Calculated properties

Calculations on a Ge channel with an a-Ga$_{0.7}$Ti$_{0.3}$O$_{1.65}$ dielectric with dielectric-dependent PBE0 (remark: a learned potential made the glass; this method failed its lab check) yield a computed insulator gap of 5.225 eV.